Calculated properties

formula; symmetry; system; functional; remark; EA [eV]
Ga4AlP3As2; R3m; (11-20) surface plane, 7.8 Å thin film; LDA; -; 4.38
Al2BP3; Imm2; (100) surface plane, 7.2 Å thin film; PBEsol; -; 4.77
RbSb; P2_12_12_1; (001) surface plane, 19.1 Å thin film; PBEsol; -; 1.56
GaTaO4 (gallium tantalate); Pna2_1; (010) surface plane, 13.9 Å thin film; AM05; -; 4.59
Ga2PAs; -; (010) film, about 14 Å thick ({11-20} on the underlying hexagonal axes); PBEsol+D3; -; 4.28
Pb4Se3Te; Imm2; (100) surface plane, 9.3 Å thin film; HSE06; -; 3.62
LiVF6; C2/m; (100) surface plane, 11.3 Å thin film; PBEsol; -; 6.88
SiSbSe3; R-3; sheet, 2 layers; HSE06+D3; -; 4.15
Ga2TeSe; P3m1; sheet, 2 layers; r2SCAN+D3(BJ); doubtful; 3.66
BaZn2Sb2; Pnma; (010) surface, 9.0 Å film; HSE06; -; 2.75
SrZnOTe; P63mc; (11-20) surface, 6.2 Å film; r2SCAN+D4; -; 2.07
arsenopyrite-type FeAsTe; -; (010) surface plane, 6.0 Å thin film; v2-sregTM; -; 4.93
Ca2AlTaO6; P21/c; (010) surface, 5.4 Å film; PBEsol; -; 1.71
RbNaTlBi; R3m; (11-20) surface plane, 7.9 Å thin film; TM; -; 2.62
InGa4AsSb4; Cm; (010) surface plane, 8.6 Å thin film; HSE06; -; 3.72
Ba7Sb4O; C2/m; (001) surface plane, 9.7 Å thin film; PBEsol; -; 1.72
SrCuBi; P6_3/mmc; (11-20) surface plane, 9.2 Å thin film; r²SCAN; -; 3.06
BaGaGeH; P3m1; (11-20) surface, 10.8 Å film; MGGAC; -; 2.96
MgHfO3; R-3; (10-11) surface, 17.5 Å film; PBEsol; -; 2.51
BeHg4Te5; Cm; (010) surface plane, 6.7 Å thin film; HSE06; -; 3.81
HfSn2S2Se4; -; freestanding sheet; PBEsol; -; 5.57
AlSnO3; P-31m; (10-10) surface plane, 8.6 Å thin film; LDA; -; 5.26
AuAsO3; C2/m; (100) surface plane, 4.8 Å thin film; LDA; -; 5.36
WTiSiC3; P3m1; (11-20) surface plane, 4.7 Å thin film; r2SCAN+SOC; -; 4.32
InGa2AlP4; P3m1; (11-20) surface plane, 3.9 Å thin film; BLYP+D3(BJ); -; 3.24
Ca2AlGeAs; P2_1/m; (010) surface plane, 8.5 Å thin film; HSE06; -; 3.03
La3NPBi; P2_1/m; (010) surface plane, 8.6 Å thin film; r2SCAN+SOC; -; 2.22
pseudobrookite-type iron dititanate; -; (001) surface plane, 10.0 Å thin film; PBEsol; -; 3.66
AgZnGaSe3; Cm; (010) surface plane, 8.0 Å thin film; PBEsol+D3(BJ); -; 4.15
CsGaSe2; C2/c; (001) surface plane, 11.3 Å thin film; LDA; -; 2.83
NaBC; P6_3/mmc; (11-20) surface plane, 8.4 Å thin film; LDA; -; 2.16
YI3 (yttrium iodide); -; point defect Hf_Y in a sheet, 1/8 substitution; vdW-DF-cx; -; 3.78